TiNi4P2 (No. 136) by r²SCAN+rVV10 -> DFT (r2SCAN+rVV10) work of adhesion to the magnesium (0001) surface 2.52 J m-2, wetting ratio Wad/2γ with Mg(0001) (r²SCAN+rVV10) 1.781
Ia-3 Gd2O3(110) on P-43m Cu3TaTe4(110) by r²SCAN+rVV10 with HSE06 band edges (remark: 4f levels left out) -> valence band lineup (film measured from the substrate) -1.93 eV, conduction band lineup (film measured from the substrate) 1.83 eV